Simulation summary

With PBEsol on rescaled r2SCAN geometries, we obtain for a free-standing 1.11 nm thick (100) film of IrSi (Pnma) (12 atomic layers, both faces Si-terminated and cut 1.00 Å above the next Ir layer, 300 K, current along [010]) (remark: not checked against measurements) a ballistic-limit G/W (chemical potential shift Δμ = -0.2 eV) of 8.98 G₀/nm, a ballistic-limit G/W (chemical potential shift Δμ = -0.1 eV) of 9.17 G₀/nm, a ballistic-limit G/W (chemical potential shift Δμ = +0.1 eV) of 9.27 G₀/nm and a ballistic-limit G/W (chemical potential shift Δμ = +0.2 eV) of 8.58 G₀/nm.
With RPBE on rescaled r2SCAN geometries, we obtain for an isolated 1.36 nm thick (110) slab of moly disilicide (MoSi2) (I4/mmm) (6 ML, T = 300 K, I ∥ [1-1-1]) (remark: not checked against measurements) a ballistic conductance divided by width (G_b/W) of 5.59 G₀/nm, a ballistic Landauer conductance per cross-sectional area G/A of 0.316 ×10¹⁵ S/m², a per-area ballistic conductance ratio (G/A)/(G/A)_bulk of 2.17 and an electrical conductivity normalized to the bulk value for the same constant relaxation time of 1.30.
With PBEsol on rescaled r2SCAN geometries, we obtain for an isolated 0.4 nm thick (100) slab of aluminium (Al) (Fm-3m) (2 ML, T = 300 K, I ∥ [011]) (remark: not checked against measurements) a ballistic-limit G/W (chemical potential shift Δμ = -0.2 eV) of 8.32 G₀/nm, a ballistic-limit G/W (chemical potential shift Δμ = -0.1 eV) of 8.41 G₀/nm, a ballistic-limit G/W (chemical potential shift Δμ = +0.1 eV) of 8.61 G₀/nm and a ballistic-limit G/W (chemical potential shift Δμ = +0.2 eV) of 9.29 G₀/nm.
Calculations on an isolated 0.99 nm thick (0001) slab of tungsten monocarbide (WC) (P-6m2) (7 atomic layers thick, W-terminated top and bottom, current in the [1-100] direction at 300 K) with RPBE on rescaled r2SCAN geometries (remark: not checked against measurements) yield a ballistic conductance divided by width (G_b/W) of 6.26 G₀/nm, a ballistic Landauer conductance per cross-sectional area G/A of 0.485 ×10¹⁵ S/m², a per-area ballistic conductance ratio (G/A)/(G/A)_bulk of 1.76 and an electrical conductivity normalized to the bulk value for the same constant relaxation time of 1.75.
With RPBE on rescaled r2SCAN geometries, we obtain for a free-standing 1.71 nm thick (100) film of PtAl (P213) (14 atomic layers, both faces Al/Pt-terminated and cut 0.92 Å above the next Al/Pt layer, 300 K, current along the more conductive in-plane <100> axis) (remark: not checked against measurements) a ballistic-limit G/W (chemical potential shift Δμ = -0.2 eV) of 5.87 G₀/nm, a ballistic-limit G/W (chemical potential shift Δμ = -0.1 eV) of 4.82 G₀/nm, a ballistic-limit G/W (chemical potential shift Δμ = +0.1 eV) of 5.87 G₀/nm and a ballistic-limit G/W (chemical potential shift Δμ = +0.2 eV) of 6.46 G₀/nm.
With PBEsol + non-self-consistent spin-orbit coupling on rescaled r2SCAN geometries, we obtain for a free-standing 1.12 nm thick (110) film of Mo (Im-3m) (5 atomic layers, 300 K, current along [1-1-1]) (remark: not checked against measurements) a ballistic conductance divided by width (G_b/W) of 20.0 G₀/nm, a ballistic Landauer conductance per cross-sectional area G/A of 1.40 ×10¹⁵ S/m², a per-area ballistic conductance ratio (G/A)/(G/A)_bulk of 1.10 and an electrical conductivity normalized to the bulk value for the same constant relaxation time of 0.906.
Calculations on an isolated 0.67 nm thick (010) slab of nickel monosilicide (NiSi) (Pnma) (4 ML, T = 300 K, I ∥ [100]) with RPBE on rescaled r2SCAN geometries (remark: not checked against measurements) yield a ballistic conductance divided by width (G_b/W) of 5.71 G₀/nm, a ballistic Landauer conductance per cross-sectional area G/A of 0.652 ×10¹⁵ S/m², a per-area ballistic conductance ratio (G/A)/(G/A)_bulk of 1.02 and an electrical conductivity normalized to the bulk value for the same constant relaxation time of 0.636.
Calculations on a free-standing 0.22 nm thick (0001) film of NbSi2 (P6222) (1 atomic layer, 300 K, current along [11-20]) with PBEsol on rescaled r2SCAN geometries (remark: not checked against measurements; another spin state competes) yield a ballistic-limit G/W (chemical potential shift Δμ = -0.2 eV) of 4.97 G₀/nm, a ballistic-limit G/W (chemical potential shift Δμ = -0.1 eV) of 5.63 G₀/nm, a ballistic-limit G/W (chemical potential shift Δμ = +0.1 eV) of 4.81 G₀/nm and a ballistic-limit G/W (chemical potential shift Δμ = +0.2 eV) of 4.20 G₀/nm.
With r2SCAN, we obtain for an isolated 1.11 nm thick (111) slab of iridium (Ir) (Fm-3m) (slab of 5 atomic layers, ordered F adlayer (7.8 atoms/nm²) on the top surface, 300 K, transport along [1-21]) (remark: not checked against measurements) a ballistic-limit G/W (chemical potential shift Δμ = -0.2 eV) of 21.7 G₀/nm, a ballistic-limit G/W (chemical potential shift Δμ = -0.1 eV) of 22.1 G₀/nm, a ballistic-limit G/W (chemical potential shift Δμ = +0.1 eV) of 20.3 G₀/nm and a ballistic-limit G/W (chemical potential shift Δμ = +0.2 eV) of 20.9 G₀/nm.
With r2SCAN, we obtain for an isolated 1.06 nm thick (110) slab of IrAl (Pm-3m) (slab of 5 atomic layers, ordered H adlayer (7.9 atoms/nm²) on the top surface, 300 K, transport along [001]) (remark: not checked against measurements) a ballistic-limit G/W (chemical potential shift Δμ = -0.2 eV) of 9.62 G₀/nm, a ballistic-limit G/W (chemical potential shift Δμ = -0.1 eV) of 9.06 G₀/nm, a ballistic-limit G/W (chemical potential shift Δμ = +0.1 eV) of 8.16 G₀/nm and a ballistic-limit G/W (chemical potential shift Δμ = +0.2 eV) of 7.93 G₀/nm.
With PBEsol + non-self-consistent spin-orbit coupling on rescaled r2SCAN geometries, we obtain for an isolated 3.09 nm thick (10-10) slab of osmium (Os) (P63/mmc) (26 atomic layers thick, both Os surface layers 0.79 Å above the subsurface layer as cut, current in the [1-210] direction at 300 K) (remark: not checked against measurements; functionals differ widely on its moments) a ballistic-limit G/W (chemical potential shift Δμ = -0.2 eV) of 41.5 G₀/nm, a ballistic-limit G/W (chemical potential shift Δμ = -0.1 eV) of 41.4 G₀/nm, a ballistic-limit G/W (chemical potential shift Δμ = +0.1 eV) of 42.2 G₀/nm and a ballistic-limit G/W (chemical potential shift Δμ = +0.2 eV) of 41.7 G₀/nm.
With PBEsol + non-self-consistent spin-orbit coupling on rescaled r2SCAN geometries, we obtain for an isolated 1.05 nm thick (110) slab of ruthenium monoaluminide (RuAl) (Pm-3m) (5 ML, T = 300 K, I ∥ [001]) (remark: not checked against measurements; functionals differ widely on its moments) a ballistic-limit G/W (chemical potential shift Δμ = -0.2 eV) of 16.2 G₀/nm, a ballistic-limit G/W (chemical potential shift Δμ = -0.1 eV) of 15.6 G₀/nm, a ballistic-limit G/W (chemical potential shift Δμ = +0.1 eV) of 14.7 G₀/nm and a ballistic-limit G/W (chemical potential shift Δμ = +0.2 eV) of 13.3 G₀/nm.
Calculations on a free-standing 0.71 nm thick (111) film of Ag (Fm-3m) (3 atomic layers, 300 K, current along [10-1]) with PBEsol on rescaled r2SCAN geometries (remark: not checked against measurements) yield a ballistic-limit G/W (chemical potential shift Δμ = -0.2 eV) of 8.57 G₀/nm, a ballistic-limit G/W (chemical potential shift Δμ = -0.1 eV) of 8.74 G₀/nm, a ballistic-limit G/W (chemical potential shift Δμ = +0.1 eV) of 9.17 G₀/nm and a ballistic-limit G/W (chemical potential shift Δμ = +0.2 eV) of 9.11 G₀/nm.
With RPBE on rescaled r2SCAN geometries, we obtain for an isolated 1.24 nm thick (111) slab of nickel disilicide (NiSi2) (Fm-3m) (12 atomic layers thick, terminated on each side by Si 0.78 Å above the next Ni plane before relaxation, current in the [10-1] direction at 300 K) (remark: not checked against measurements) a ballistic conductance divided by width (G_b/W) of 8.81 G₀/nm, a ballistic Landauer conductance per cross-sectional area G/A of 0.540 ×10¹⁵ S/m², a per-area ballistic conductance ratio (G/A)/(G/A)_bulk of 0.906 and an electrical conductivity normalized to the bulk value for the same constant relaxation time of 0.786.
With PBEsol on rescaled r2SCAN geometries, we obtain for a free-standing 0.62 nm thick (111) film of Cu (Fm-3m) (3 atomic layers, with 9 H atoms/nm² adsorbed in an ordered layer on the top face, 300 K, current along [10-1]) (remark: not checked against measurements) a ballistic-limit G/W (chemical potential shift Δμ = -0.2 eV) of 6.34 G₀/nm, a ballistic-limit G/W (chemical potential shift Δμ = -0.1 eV) of 5.81 G₀/nm, a ballistic-limit G/W (chemical potential shift Δμ = +0.1 eV) of 5.55 G₀/nm and a ballistic-limit G/W (chemical potential shift Δμ = +0.2 eV) of 6.22 G₀/nm.
Calculations on an isolated 1.17 nm thick (001) slab of tungsten silicide (WSi2) (I4/mmm) (9 atomic layers thick, terminated on each side by Si 1.29 Å above the next W plane before relaxation, current in the [010] direction at 300 K) with PBEsol + non-self-consistent spin-orbit coupling on rescaled r2SCAN geometries (remark: not checked against measurements) yield a ballistic conductance divided by width (G_b/W) of 5.74 G₀/nm, a ballistic Landauer conductance per cross-sectional area G/A of 0.381 ×10¹⁵ S/m², a per-area ballistic conductance ratio (G/A)/(G/A)_bulk of 2.90 and an electrical conductivity normalized to the bulk value for the same constant relaxation time of 1.57.
Calculations on a free-standing 0.57 nm thick (110) film of CuAl2 (I4/mcm) (5 atomic layers, both faces Al-terminated and cut 1.35 Å above the next Al layer, with 4.9 Cl atoms/nm² adsorbed in an ordered layer on the top face, 300 K, current along [001]) with RPBE on rescaled r2SCAN geometries (remark: not checked against measurements) yield a ballistic-limit G/W (chemical potential shift Δμ = -0.2 eV) of 3.15 G₀/nm, a ballistic-limit G/W (chemical potential shift Δμ = -0.1 eV) of 3.99 G₀/nm, a ballistic-limit G/W (chemical potential shift Δμ = +0.1 eV) of 4.91 G₀/nm and a ballistic-limit G/W (chemical potential shift Δμ = +0.2 eV) of 4.54 G₀/nm.
With PBEsol on rescaled r2SCAN geometries, we obtain for an isolated 0.23 nm thick (112) slab of titanium trialuminide (Al3Ti) (I4/mmm) (D022 structure, 1 atomic layer, 300 K, current along [1-10]) (remark: not checked against measurements) a ballistic conductance divided by width (G_b/W) of 2.66 G₀/nm, a ballistic Landauer conductance per cross-sectional area G/A of 0.904 ×10¹⁵ S/m², a per-area ballistic conductance ratio (G/A)/(G/A)_bulk of 1.85, an electrical conductivity normalized to the bulk value for the same constant relaxation time of 1.88 and a majority-spin fraction of the ballistic conductance of 42 %.
Calculations on an isolated 0.61 nm thick (100) slab of scandium trialuminide (Al3Sc) (Pm-3m) (3 atomic planes, Al termination on each side, ordered H adsorption on the top surface at 6 atoms nm⁻², [010] transport at 300 K) with PBEsol on rescaled r2SCAN geometries (remark: not checked against measurements) yield a ballistic-limit G/W (chemical potential shift Δμ = -0.2 eV) of 5.73 G₀/nm, a ballistic-limit G/W (chemical potential shift Δμ = -0.1 eV) of 5.54 G₀/nm, a ballistic-limit G/W (chemical potential shift Δμ = +0.1 eV) of 5.09 G₀/nm and a ballistic-limit G/W (chemical potential shift Δμ = +0.2 eV) of 4.78 G₀/nm.
Calculations on an isolated 0.44 nm thick (100) slab of ruthenium monosilicide (RuSi) (Pm-3m) (3 atomic layers thick, Si-terminated top and bottom, current in the [011] direction at 300 K) with r2SCAN (remark: not checked against measurements) yield a ballistic conductance divided by width (G_b/W) of 4.95 G₀/nm, a ballistic Landauer conductance per cross-sectional area G/A of 0.877 ×10¹⁵ S/m², a per-area ballistic conductance ratio (G/A)/(G/A)_bulk of 2.04 and an electrical conductivity normalized to the bulk value for the same constant relaxation time of 1.27.
Calculations on an isolated 1.71 nm thick (0001) slab of ruthenium metal (Ru) (P63/mmc) (slab of 8 atomic layers, ordered O adlayer (7.9 atoms/nm²) on the top surface, 300 K, transport along [1-100]) with RPBE on rescaled r2SCAN geometries (remark: not checked against measurements) yield a ballistic conductance divided by width (G_b/W) of 28.3 G₀/nm, a ballistic Landauer conductance per cross-sectional area G/A of 1.27 ×10¹⁵ S/m², a per-area ballistic conductance ratio (G/A)/(G/A)_bulk of 0.920, an electrical conductivity normalized to the bulk value for the same constant relaxation time of 0.660 and a ballistic conductance normalized to the clean-film value in the same crystallographic direction of 0.864.
Calculations on an isolated 0.42 nm thick (110) slab of platinum (Pt) (Fm-3m) (3 ML, T = 300 K, I ∥ [001]) with PBEsol (remark: not checked against measurements) yield a ballistic-limit G/W (chemical potential shift Δμ = -0.2 eV) of 8.09 G₀/nm, a ballistic-limit G/W (chemical potential shift Δμ = -0.1 eV) of 8.78 G₀/nm, a ballistic-limit G/W (chemical potential shift Δμ = +0.1 eV) of 8.28 G₀/nm and a ballistic-limit G/W (chemical potential shift Δμ = +0.2 eV) of 7.54 G₀/nm.
Calculations on an isolated 4.99 nm thick (110) slab of cobalt monoaluminide (CoAl) (Pm-3m) (25 ML, T = 300 K, I ∥ [001]) with r2SCAN on rescaled PBEsol geometries (remark: not checked against measurements) yield a ballistic-limit G/W (chemical potential shift Δμ = -0.2 eV) of 26.2 G₀/nm, a ballistic-limit G/W (chemical potential shift Δμ = -0.1 eV) of 27.3 G₀/nm, a ballistic-limit G/W (chemical potential shift Δμ = +0.1 eV) of 32.7 G₀/nm and a ballistic-limit G/W (chemical potential shift Δμ = +0.2 eV) of 43.3 G₀/nm.
With r2SCAN, we obtain for an isolated 1.82 nm thick (110) slab of nickel monoaluminide (NiAl) (Pm-3m) (slab of 9 atomic layers, ordered N adlayer (8.6 atoms/nm²) on the top surface, 300 K, transport along [001]) (remark: not checked against measurements; the adsorbed layer is unstable against desorbing as molecules) a ballistic conductance divided by width (G_b/W) of 18.1 G₀/nm, a ballistic Landauer conductance per cross-sectional area G/A of 0.772 ×10¹⁵ S/m², a per-area ballistic conductance ratio (G/A)/(G/A)_bulk of 0.782, an electrical conductivity normalized to the bulk value for the same constant relaxation time of 0.571 and a ballistic conductance normalized to the clean-film value in the same crystallographic direction of 0.791.
Calculations on an isolated 1.14 nm thick (100) slab of metallic rhodium (Rh) (Fm-3m) (6 ML, T = 300 K, I ∥ [011]) with PBEsol + non-self-consistent spin-orbit coupling on rescaled r2SCAN geometries (remark: not checked against measurements) yield a ballistic-limit G/W (chemical potential shift Δμ = -0.2 eV) of 26.2 G₀/nm, a ballistic-limit G/W (chemical potential shift Δμ = -0.1 eV) of 25.6 G₀/nm, a ballistic-limit G/W (chemical potential shift Δμ = +0.1 eV) of 24.5 G₀/nm and a ballistic-limit G/W (chemical potential shift Δμ = +0.2 eV) of 25.2 G₀/nm.
With RPBE on rescaled r2SCAN geometries, we obtain for a free-standing 3.08 nm thick (10-10) film of MoP (P-6m2) (22 atomic layers, unlike faces with the top one P-terminated, 300 K, current along [1-210]) (remark: not checked against measurements) a ballistic-limit G/W (chemical potential shift Δμ = -0.2 eV) of 23.5 G₀/nm, a ballistic-limit G/W (chemical potential shift Δμ = -0.1 eV) of 21.8 G₀/nm, a ballistic-limit G/W (chemical potential shift Δμ = +0.1 eV) of 21.5 G₀/nm and a ballistic-limit G/W (chemical potential shift Δμ = +0.2 eV) of 21.6 G₀/nm.
With PBEsol on rescaled r2SCAN geometries, we obtain for a free-standing 0.9 nm thick (110) film of W (Im-3m) (4 atomic layers, 300 K, current along [001]) (remark: not checked against measurements) a ballistic conductance divided by width (G_b/W) of 16.6 G₀/nm, a ballistic Landauer conductance per cross-sectional area G/A of 1.44 ×10¹⁵ S/m², a per-area ballistic conductance ratio (G/A)/(G/A)_bulk of 1.46 and an electrical conductivity normalized to the bulk value for the same constant relaxation time of 1.27.
Calculations on an isolated 0.43 nm thick (100) slab of dimolybdenum nitride (Mo2N) (I41/amd) (2 ML, T = 300 K, I ∥ [010]) with RPBE on rescaled r2SCAN geometries (remark: not checked against measurements) yield a ballistic-limit G/W (chemical potential shift Δμ = -0.2 eV) of 5.05 G₀/nm, a ballistic-limit G/W (chemical potential shift Δμ = -0.1 eV) of 6.61 G₀/nm, a ballistic-limit G/W (chemical potential shift Δμ = +0.1 eV) of 5.93 G₀/nm and a ballistic-limit G/W (chemical potential shift Δμ = +0.2 eV) of 5.60 G₀/nm.
Calculations on an isolated 0.19 nm thick (0001) slab of dipalladium silicide (Pd2Si) (P-62m) (1 atomic layer, both faces Pd/Si-terminated and cut 1.75 Å above the next Pd/Si layer, 300 K, current along [1-100]) with RPBE on rescaled r2SCAN geometries (remark: not checked against measurements) yield a ballistic conductance divided by width (G_b/W) of 2.74 G₀/nm, a ballistic Landauer conductance per cross-sectional area G/A of 1.07 ×10¹⁵ S/m², a per-area ballistic conductance ratio (G/A)/(G/A)_bulk of 3.03 and an electrical conductivity normalized to the bulk value for the same constant relaxation time of 3.29.
Calculations on a free-standing 3.07 nm thick (111) film of CoSi2 (Fm-3m) (30 atomic layers, both faces Si-terminated and cut 0.77 Å above the next Co layer, with 8.2 F atoms/nm² adsorbed in an ordered layer on the top face, 300 K, current along [1-21]) with r2SCAN (remark: not checked against measurements) yield a ballistic conductance divided by width (G_b/W) of 27.8 G₀/nm, a ballistic Landauer conductance per cross-sectional area G/A of 0.702 ×10¹⁵ S/m², a per-area ballistic conductance ratio (G/A)/(G/A)_bulk of 0.865, an electrical conductivity normalized to the bulk value for the same constant relaxation time of 0.718 and a ballistic conductance normalized to the clean-film value in the same crystallographic direction of 0.923.
With r2SCAN, we obtain for an isolated 0.9 nm thick (010) slab of titanium disilicide (TiSi2) (Cmcm) (6 atomic layers thick, terminated on each side by Si 1.99 Å above the next Ti plane before relaxation, current in the [100] direction at 300 K) (remark: not checked against measurements) a ballistic conductance divided by width (G_b/W) of 9.61 G₀/nm, a ballistic Landauer conductance per cross-sectional area G/A of 0.826 ×10¹⁵ S/m², a per-area ballistic conductance ratio (G/A)/(G/A)_bulk of 2.28 and an electrical conductivity normalized to the bulk value for the same constant relaxation time of 1.91.
Calculations on an isolated 0.75 nm thick (001) slab of titanium monosilicide (TiSi) (Pnma) (atomic layers: 12, termination: Si/Ti on both faces, cut 1.13 Å above the next Si/Ti layer, temperature: 300 K, transport direction: [010]) with RPBE on rescaled r2SCAN geometries (remark: not checked against measurements; very sensitive to the Fermi level) yield a ballistic conductance divided by width (G_b/W) of 2.96 G₀/nm, a ballistic Landauer conductance per cross-sectional area G/A of 0.304 ×10¹⁵ S/m², a per-area ballistic conductance ratio (G/A)/(G/A)_bulk of 1.20 and an electrical conductivity normalized to the bulk value for the same constant relaxation time of 0.753.